Computed values

Crystal, Space group, Case, Functional, Remark, Result
tellurobismuthite (Bi2Te3), -, "H(Te) center, 6c site, 3 Bi and 2 Te neighbors at an average distance of 3.36 Å", r²SCAN+rVV10 with HSE06 band edges, "a charge may not be stable; spin-orbit coupling matters here, and is left out; this method missed its lab check", transition level above valence band (+1/-3) 0.58 eV; transition level below conduction band (+1/-3) 0.26 eV
borosilicate glass (4 B : 15 Si) with a single Ir interstitial, -, mean of per-cell minimum-energy sites, HSE06 on r²SCAN geometries, not checked against measurements; the glass is a bond-switching model; inside a band, transition level above valence band (+3/+2) -0.01 eV
YAG (Al5Y3O12), Ia-3d, "substitutional vanadium on the Al site, lattice site of multiplicity 16 and Wyckoff letter a, bonded to 6 O, bond lengths averaging 1.92 Å", G₀W₀@r²SCAN + r²SCAN relaxation energies, less sure for a partly filled d or f shell; the host's gap may be too narrow; not converged with the cell's size; not checked against measurements, transition level above valence band (+2/+1) 2.05 eV
alpha-Ga2O3, R-3c, Ba on Ga's site, DD-RSH-CAM, the host's gap may be too wide; this method missed its lab check, transition level above valence band (0/-1) 2.25 eV; transition level below conduction band (0/-1) 3.64 eV